{"compound": "initially clean InP(110) with 0.7 adsorbed HCl molecules per nm²", "system": "A = 1.47 nm² per surface cell", "method": "r2SCAN+rVV10", "remark": "from a provisional projection", "mean Cl-In ICOHP for added Cl bonded to 1 In [eV]": -5.32, "average covalent bond order ICOBI between Cl and In for newly added Cl bonded to 1 In": 0.80}
{"compound": "initially bare bixbyite In2O3(111), after replacing 0.6 O per nm² by 2 Cl each", "system": "1.78 nm² cell", "method": "r2SCAN+rVV10", "remark": "from a provisional projection", "mean Cl-In ICOHP for added Cl bonded to 2 In [eV]": -2.87, "average covalent bond order ICOBI between Cl and In for newly added Cl bonded to 2 In": 0.40}
{"compound": "OH-terminated a-InGaZnO4 with 0.9 HCl/nm² adsorbed (rearranged structure)", "system": "A = 1.16 nm² per surface cell", "method": "r2SCAN+rVV10", "remark": "a rebuilt layer, which a real surface needn't reach; from a provisional projection; one patch of a glass that a learned potential made", "mean Cl-In ICOHP for added Cl bonded to 1 In [eV]": -5.36, "average covalent bond order ICOBI between Cl and In for newly added Cl bonded to 1 In": 0.72}